Calculated properties

compound & space group & case & theory & atomic volume [Å³ per atom] \\
\hline
CdZn3S4 & P3m1 & - & MACE-MPA-0 (machine-learned potential) & 21.6 \\
B2 MgSc & No. 221 & -2% uniaxial strain along [110] & r2SCAN & 23.1 \\
SnGe₂O₆ & No. 5 & +2% biaxial strain in the (010) plane & TPSS & 16.2 \\
NiAuSi4 & P4/mmm & at 1.5 GPa & PBE & 15.6 \\
In₃B₅N₈ & No. 156 & - & PBE+D3(BJ) & 11.4 \\
Y₂NiO₄ & No. 139 & - & PBEsol & 11.9 \\
ordered WS₀.₇₅Se₁.₂₅ & No. 8 & - & CHGNet 0.3.0+D3(BJ) (machine-learned potential) & 19.0 \\
ordered In₀.₅Al₀.₅N & No. 8 & +1.6% biaxial strain in the (001) plane & MACE-MPA-0 (machine-learned potential) & 13.3 \\